Simulation summary

Task: estimate the HSE06 result for V(Sb)^× in Pb3La5Sb [P63/mcm, #193] (36-atom cell).
Answer: density of electronic states g(E) within roughly 0.4 eV on either side of the Fermi level 0.604 states/eV per atom

Task: estimate the r2SCAN+rVV10 result for Al(Cu)^× (next to 4 Al, 6 Cu and 2 Ti) in AlCu2Ti [P2/m, #10] (36-atom cell).
Answer: density of electronic states g(E) within roughly 0.4 eV on either side of the Fermi level 0.758 states/eV per atom

Task: estimate the TM result for a neutral Mo-on-Zr antisite in Zr2MoGe6 [C222] (36-atom cell).
Answer: density of electronic states g(E) within roughly 0.4 eV on either side of the Fermi level 0.350 states/eV per atom

Task: estimate the HISS result for Zr(Hf) in B1 HfN (1 in 27).
Answer: density of electronic states g(E) within roughly 0.4 eV on either side of the Fermi level 0.237 states/eV per atom

Task: estimate the r2SCAN+D3(BJ) result for GaRhRuZr [F-43m, #216].
Answer: density of electronic states g(E) within roughly 0.4 eV on either side of the Fermi level 0.141 states/eV per atom

Q: What does PBEsol give for Vac(Se)^× (site 3 of 4) in a sheet of V3WSe8 (36-atom cell)?
A: The density of electronic states g(E) within roughly 0.4 eV on either side of the Fermi level is 0.513 states/eV per atom, the electron spin polarization in an energy window around EF is 0.16 %, the cell spin magnetic moment is 8.011 μB and the largest on-site spin moment is 0.833 μB.

Q: What does LDA give for Ga(Zn) in Zn2Ni3Ba [P6/mmm, #191] (16.7% Ga)?
A: The density of electronic states g(E) within roughly 0.4 eV on either side of the Fermi level is 0.490 states/eV per atom.

Task: estimate the HSE06 result for Ni3RhSe8 [P-3m1, #164].
Answer: density of electronic states g(E) within roughly 0.4 eV on either side of the Fermi level 0.215 states/eV per atom

Task: estimate the r2SCAN result for Al4CuTi [I4/mmm, #139].
Answer: density of electronic states g(E) within roughly 0.4 eV on either side of the Fermi level 0.737 states/eV per atom

Task: estimate the r2SCAN result for Ca(Yb) in Pd4Yb3 [R-3, #148] (1 in 12) (remark: doubtful).
Answer: density of electronic states g(E) within roughly 0.4 eV on either side of the Fermi level 6.380 states/eV per atom

Q: What does HSE06 give for V(Mg)^× in La2MgSi2 [P4/mbm, #127] (30-atom cell)?
A: The density of electronic states g(E) within roughly 0.4 eV on either side of the Fermi level is 0.367 states/eV per atom.

Task: estimate the HSE12 result for P substituting for C (site 1 of 7) in Nb2W2Mo3C7 [P3m1] (4.76% P).
Answer: density of electronic states g(E) within roughly 0.4 eV on either side of the Fermi level 0.224 states/eV per atom

Task: estimate the rev-vdW-DF2 result for Pd(Pt) (next to 10 Pt and 2 Sc) in Pt7Sc [Fm-3m, #225] (1 in 28).
Answer: density of electronic states g(E) within roughly 0.4 eV on either side of the Fermi level 0.960 states/eV per atom

Q: What does LDA give for Sn2Ta [I4/mcm, #140]?
A: The density of electronic states g(E) within roughly 0.4 eV on either side of the Fermi level is 0.597 states/eV per atom.

Task: estimate the HSE03 result for PuCu2Si2 [I4/mmm] (remark: not the ground state).
Answer: density of electronic states g(E) within roughly 0.4 eV on either side of the Fermi level 0.220 states/eV per atom, electron spin polarization in an energy window around EF 6.73 % and largest on-site spin moment 4.752 μB

Task: estimate the PBEsol result for V(Al)^× (site 3 of 3) in Al5NiRu5Nb [I-4m2, #119] (24-atom cell).
Answer: density of electronic states g(E) within roughly 0.4 eV on either side of the Fermi level 0.634 states/eV per atom

Q: What does PBEsol give for PdPt7Zn3 [Cm]?
A: The density of electronic states g(E) within roughly 0.4 eV on either side of the Fermi level is 0.805 states/eV per atom and the ΔE_mix vs. C2/m Pd8Zn3 and C2/m Pt8Zn3 is -5.340 meV atom⁻¹.

Task: estimate the PBEsol result for Rh(Cu)^× (4-fold site) in Cu3Rh3S8 [R-3m, #166] (28-atom cell).
Answer: density of electronic states g(E) within roughly 0.4 eV on either side of the Fermi level 0.577 states/eV per atom

Task: estimate the rSCAN result for Au3In [Fm-3m, #225].
Answer: density of electronic states g(E) within roughly 0.4 eV on either side of the Fermi level 0.269 states/eV per atom

Q: What does r2SCAN+rVV10 give for Ge(Te) in kotulskite (PdTe) [P63/mmc, #194] (1 in 16)?
A: The density of electronic states g(E) within roughly 0.4 eV on either side of the Fermi level is 0.494 states/eV per atom.

Task: estimate the PBEsol result for Ag2IrF6 [P-31m].
Answer: density of electronic states g(E) within roughly 0.4 eV on either side of the Fermi level 0.617 states/eV per atom, electron spin polarization in an energy window around EF -46.47 % and largest on-site spin moment 0.522 μB

Q: What does rev-vdW-DF2 give for Ca2PtAl3 [R-3m]?
A: The density of electronic states g(E) within roughly 0.4 eV on either side of the Fermi level is 0.473 states/eV per atom.

Q: What does BEEF-vdW give for Lu5Ge3C [P63/mcm, #193]?
A: The density of electronic states g(E) within roughly 0.4 eV on either side of the Fermi level is 0.505 states/eV per atom.

Task: estimate the HSEsol result for Sn6Nb6Ca [P6/mmm, #191].
Answer: density of electronic states g(E) within roughly 0.4 eV on either side of the Fermi level 0.347 states/eV per atom

Q: What does SG4 give for V(Si)^× (site 6 of 6) in SnSi3 [P3m1, #156] (32-atom cell)?
A: The density of electronic states g(E) within roughly 0.4 eV on either side of the Fermi level is 0.197 states/eV per atom.

Q: What does r2SCAN+rVV10 give for PbLaO [P4/nmm, #129] (remark: doubtful)?
A: The density of electronic states g(E) within roughly 0.4 eV on either side of the Fermi level is 0.239 states/eV per atom.

Task: estimate the r2SCAN+rVV10 result for a neutral Ni vacancy in Ti3Ni2Si3 [Cmcm] (48-atom cell).
Answer: density of electronic states g(E) within roughly 0.4 eV on either side of the Fermi level 0.614 states/eV per atom

Task: estimate the PBEsol result for Ba4Si3Ge9 [Cm, #8].
Answer: density of electronic states g(E) within roughly 0.4 eV on either side of the Fermi level 0.407 states/eV per atom

Task: estimate the PBEsol result for Ba(i)^× in AgRh3Ba8 [R-3m, #166] (24-atom cell).
Answer: density of electronic states g(E) within roughly 0.4 eV on either side of the Fermi level 0.681 states/eV per atom

Q: What does r2SCAN give for V(Sn)^× (site 5 of 5) in Sn5Si2Ge7 [R3m, #160] (42-atom cell) (remark: doubtful: a label or description may not fit the structure that was computed)?
A: The density of electronic states g(E) within roughly 0.4 eV on either side of the Fermi level is 0.187 states/eV per atom.

Task: estimate the PBEsol result for a neutral Zn vacancy in NbPd6Zn [P4/mmm] (32-atom cell).
Answer: density of electronic states g(E) within roughly 0.4 eV on either side of the Fermi level 0.659 states/eV per atom

Task: estimate the r2SCAN result for V(Pt)^× in ZnPtRhHf [I-4m2, #119] (32-atom cell).
Answer: density of electronic states g(E) within roughly 0.4 eV on either side of the Fermi level 0.335 states/eV per atom